DFT-r2SCAN predicts that monoclinic GaAl3Sb4 (Pm, #6) has a volume per atom of 29.4 Å^3/atom. DFT-PBE gives a sheet of Nb3Br8 (R-3m) (2 layers) an IP of 4.57 eV.